Computed values

ruthenium monosilicide (Pm$\bar{3}$m, no. 221), added Sn atom, having taken the site of one Si, which it pushed off | r2SCAN meta-GGA | magnetic moment of Sn: 0 μB | relaxation volume: 33.0 Å³ | shortest Sn-Ru distance: 2.64 Å | shortest Sn-Si distance: 2.77 Å